Computed values

Formula  Case  Method  Remark  Result
amorphous Si$_3$N$_4$ surface with 4.3 NH$_2$ nm⁻² and 4.3 NH nm⁻²  reaction [C2H4S2]H* + HfCl4 → [C2H4S2]HfCl3* + HCl at a full inhibitor layer of 1,2-ethanedithiol (bound by ethanedithiol + NH2* → C2H5S2* + NH3; 3.4 per nm²), less one molecule per cell,, A = 1.16 nm², P = 10 Pa  transition-state theory on ωB97M-V//r2SCAN+rVV10  not checked against measurements; a lower path may exist; its edge-sharing tetrahedra may be unusually reactive; one patch of a glass that a learned potential made; the reference layer relaxed to a lower form; the slab has a lower form; with estimated vibrations  Arrhenius activation energy of the reaction from the adsorbed state (250 °C) 1.71 eV; log10 of the rate constant of the reaction from the adsorbed state in s⁻¹ (250 °C) -3.4; log10 of the reverse rate constant in s⁻¹ (250 °C) 9.3; log10 of the reaction probability per collision (250 °C) -7.2
clean Ru(0001)  reaction Hf(NMe2)4 → C8H23HfN4* + H* (by C-H scission; Hf(NMe2)4 = tetrakis(dimethylamido)hafnium) at a full inhibitor layer of 1,3-dimethylimidazol-2-ylidene (bound by IMe → C5H7N2* + ½ H2; 3.8 per nm²), A = 1.57 nm², P = 10 Pa  transition-state theory on rev-vdW-DF2//r2SCAN+rVV10  not checked against measurements; a higher saddle may lie on the way; with estimated vibrations  Arrhenius activation energy of the reaction from the adsorbed state (250 °C) 2.85 eV; log10 of the rate constant of the reaction from the adsorbed state in s⁻¹ (250 °C) -18.8; log10 of the reaction probability per collision (250 °C) -33.3
non-crystalline SiO$_2$ with 4.1 surface OH groups per square nanometer  reaction [C6H4N3]* + Ru(tmm)(CO)3 → [C6H4N3]Ru(tmm)(CO)2* + CO (Ru(tmm)(CO)3 = tricarbonyl(trimethylenemethane)ruthenium) at a full inhibitor layer of benzotriazole (bound by benzotriazole + OH* → C6H4N3* + H2O; 2.1 per nm²), A = 1.45 nm², P = 10 Pa  transition-state theory on HSE06-D3(BJ)//r2SCAN+rVV10  not checked against measurements; from a constrained structure, not a true saddle; one patch of a glass that a learned potential made; the slab has a lower form; the true top may be higher; with estimated vibrations  Arrhenius activation energy of the reaction from the adsorbed state (250 °C) 1.17 eV; log10 of the rate constant of the reaction from the adsorbed state in s⁻¹ (250 °C) 0.6; log10 of the reaction probability per collision (250 °C) -9.9
clean Cu(111)  reaction Ru(tmm)(CO)3 → Ru(tmm)(CO)2* + CO* (Ru(tmm)(CO)3 = tricarbonyl(trimethylenemethane)ruthenium) at a full inhibitor layer of acetylacetone (enol) (bound by Hacac → C5H7O2* + ½ H2; 2.7 per nm²), less one molecule per cell,, A = 1.48 nm², P = 10 Pa  transition-state theory on rev-vdW-DF2//r2SCAN+rVV10  not checked against measurements; an unconfirmed saddle; the inhibitors move aside, over an unknown barrier; with estimated vibrations  Arrhenius activation energy of the reaction from the adsorbed state (250 °C) 0.56 eV; log10 of the rate constant of the reaction from the adsorbed state in s⁻¹ (250 °C) 7.7; log10 of the reverse rate constant in s⁻¹ (250 °C) 4.0; log10 of the forward rate per site in s⁻¹, ignoring the reverse reaction (250 °C) -0.8
non-crystalline Al$_2$O$_3$ with 7.2 surface OH groups per square nanometer  reaction OH* + HCOOH → O2CH* + H2O, A = 1.11 nm², P = 10 Pa  transition-state theory on r2SCAN+rVV10  this method missed its lab check on sticking probabilities; includes a surface proton's move; one patch of a glass that a learned potential made; the slab has a lower form; with estimated vibrations  Arrhenius activation energy of the reaction from the adsorbed state (250 °C) 0.22 eV; log10 of the prefactor of the reaction from the adsorbed state in s⁻¹ (250 °C) 13.1; log10 of the rate constant of the reaction from the adsorbed state in s⁻¹ (250 °C) 11.0
TiN(100) (clean surface)  reaction [C2H3O2]* + Ru(C6H6)(chd) → [C2H3O2]Ru(C6H6)* + chd (Ru(C6H6)(chd) = (benzene)(1,3-cyclohexadiene)ruthenium) at a full inhibitor layer of acetic acid (bound by AcOH → C2H3O2* + ½ H2; 5.6 per nm²), A = 1.78 nm², P = 10 Pa  transition-state theory on rev-vdW-DF2//r2SCAN+rVV10  not checked against measurements; a higher saddle may lie on the way; from a constrained structure, not a true saddle; the constraint may raise the top; with estimated vibrations  Arrhenius activation energy of the reaction from the adsorbed state (250 °C) 4.51 eV; log10 of the rate constant of the reaction from the adsorbed state in s⁻¹ (250 °C) -30.5; log10 of the reaction probability per collision (250 °C) -45.3
clean W(110)  reaction Mo(PhEt)2 → C16H19Mo* + H* (by C-H scission; Mo(PhEt)2 = bis(ethylbenzene)molybdenum) at a full inhibitor layer of bis(dimethylamino)dimethylsilane (bound by SiMe2(NMe2)2 → SiC4H12N* + C2H6N*; 1.3 per nm²), less one molecule per cell,, A = 1.48 nm², P = 10 Pa  transition-state theory on rev-vdW-DF2//r2SCAN+rVV10  not checked against measurements; crowded by its periodic images; with estimated vibrations  Arrhenius activation energy of the reaction from the adsorbed state (250 °C) 0.46 eV; log10 of the rate constant of the reaction from the adsorbed state in s⁻¹ (250 °C) 8.7
amorphous HfO2 with 6.7 OH per nm²  reaction [C4H10O3P]* + Ru(tmm)(CO)3 → [C4H10O3P]Ru(tmm)(CO)2* + CO (Ru(tmm)(CO)3 = tricarbonyl(trimethylenemethane)ruthenium) at a full inhibitor layer of butylphosphonic acid (bound by BuPO3H2 + OH* → PC4H10O3* + H2O; 3.3 per nm²), less one molecule per cell,, 1.19 nm² cell, gas at 10 Pa  transition-state theory on rev-vdW-DF2//r2SCAN+rVV10  not checked against measurements; an unconfirmed saddle; one patch of a glass that a learned potential made; with estimated vibrations  Arrhenius activation energy of the reaction from the adsorbed state (250 °C) 1.93 eV; log10 of the rate constant of the reaction from the adsorbed state in s⁻¹ (250 °C) -5.4; log10 of the reverse rate constant in s⁻¹ (250 °C) 9.6; log10 of the reaction probability per collision (250 °C) -15.7
pristine C54-TiSi$_2$(001)  reaction HfCp(NMe2)3 → Hf(C5H5)(NMe2)2* + NMe2* (HfCp(NMe2)3 = (cyclopentadienyl)tris(dimethylamido)hafnium), A = 1.57 nm², P = 10 Pa  transition-state theory on rev-vdW-DF2//r2SCAN+rVV10  this method missed its lab check on sticking probabilities; a higher saddle may lie on the way; other bonds change too; the adsorbed molecule has a nearly broken bond; the slab has a lower form  Arrhenius activation energy of the reaction from the adsorbed state (250 °C) 0.03 eV; log10 of the rate constant of the reaction from the adsorbed state in s⁻¹ (250 °C) 11.8; log10 of the forward rate per site in s⁻¹, ignoring the reverse reaction (250 °C) 4.1
non-crystalline TiO$_2$ with 4.1 surface OH groups per square nanometer  reaction O-H* + MoO2Cl2 → O-MoO2Cl* + HCl at a full inhibitor layer of butylphosphonic acid (bound by BuPO3H2 + OH* → PC4H10O3* + H2O; 3.4 per nm²), less one molecule per cell,, A = 1.46 nm², P = 10 Pa  transition-state theory on rev-vdW-DF2//r2SCAN+rVV10  not checked against measurements; a lower path may exist; an unconfirmed saddle; one patch of a glass that a learned potential made; the reference layer relaxed to a lower form; with estimated vibrations  Arrhenius activation energy of the reaction from the adsorbed state (400 °C) 1.27 eV; log10 of the rate constant of the reaction from the adsorbed state in s⁻¹ (400 °C) 3.7; log10 of the reaction probability per collision (400 °C) -9.6